DFT results

With r²SCAN, we obtain for Na substituting for Zr in amorphous Ru50Zr50 (site average) (remark: a learned potential made the glass) a Na Bader charge of 0.74 e, a Na Bader volume of 7.7 Å³, an atomic magnetic moment of Na of 0 μ_B and a shortest Na–X distance (X = any atom) of 2.73 Å.
Calculations on an excess Na atom in non-crystalline W50Si20N30 (atom relaxed after insertion at the largest voids, unweighted mean over sites) with r²SCAN (remark: a learned potential made the glass) yield a q_Bader(Na) at the lowest-barrier saddle point of 0.78 e, a Bader volume of Na at the transition state of the easiest hop of 6.9 Å³, a magnetic moment of Na at the saddle point of the jump with the lowest migration barrier of 0 μ_B and a distance from Na to its nearest atom at the easiest hop's saddle of 2.21 Å.